{"formula": "K1 Mn1 P1", "sg": "P4/nmm", "xc": "r2SCAN+rVV10", "density [g/cm³]": 3.11, "energy above competing phases [meV/atom]": -182, "cohesive energy [eV/atom]": 3.34}
{"formula": "lanthanum nickel dicarbide", "sg": "Amm2", "xc": "GGA-PBE", "density [g/cm³]": 6.57, "energy above competing phases [meV/atom]": -32, "cohesive energy [eV/atom]": 6.43, "states at Fermi level [per eV per atom]": 0.55}
{"formula": "B2 Be1 Li2 O5", "sg": "C222_1", "xc": "r²SCAN", "density [g/cm³]": 2.94, "energy above competing phases [meV/atom]": 42, "cohesive energy [eV/atom]": 5.96}
{"formula": "Al3SeS2Cl3", "sg": "Pmn21", "xc": "r2SCAN+rVV10", "density [g/cm³]": 2.51, "energy above competing phases [meV/atom]": 7, "cohesive energy [eV/atom]": 4.14}